DFT results

Within r²SCAN+rVV10, one adsorbed Bi atom on the bare (110) surface of InAs (remark: this method missed its lab check on barriers) is found to have a hopping diffusion barrier along the second easiest direction of 1.096 eV.
a single chromium adatom on the silicon (100)-(2×1) surface with one chlorine atom bonded to every dimer atom was studied in PBEsol (remark: the same calculation in r2SCAN+rVV10 missed its lab check on barriers; the adatom is metastable, as it's lower once it enters or rearranges the surface; the saddle lies beneath the surface), where its hopping diffusion barrier along the second easiest direction equals 0.293 eV.